[r2SCAN] K₁₀Na₅Al₅H₂₆ (Imm2, orthorhombic): calculated band gap = 0.0 eV